| Crystal | Symmetry | Functional | Result |
|---|---|---|---|
| Ag8Se2S | Cm | r²SCAN | minimum Ag–S interatomic distance 2.48 Å; minimum Ag–Se interatomic distance 2.53 Å |
| Ca2AgBiS4 | Fmm2 | r²SCAN | formation energy per atom -1.38 eV per atom |